1. Cl on O's site in amorphous In-Ga-Zn oxide (In:Ga:Zn = 4:2:3), at an O site originally bonded to In at 2.05 Å, In at 2.10 Å, In at 2.11 Å: HSE06 (relaxed in HSE06) (remark: a learned potential made the glass; not checked against measurements; one site in one model) ΔE for filling V_O with ½Cl2 (q = 0 → +1, EF = E_CBM, negative if favorable) -1.30 eV, ΔE for filling V_O with ½Cl2 (q = +2 → +1, EF = E_CBM, negative if favorable) -1.81 eV
2. polar orthorhombic Hf0.5Zr0.5O2 with Ti substituting for 6.25% of the cations, -3% biaxially strained (001) film, disorder represented by a single Hf15Zr15Ti2O64 SQS, concerted polarization flip via Pbcm as the oxygens pass between cations from one side of their plane to the other: r2SCAN+rVV10 volume per cation at the transition state 31.83 Å3, computed energy band gap (at the transition state) 3.49 eV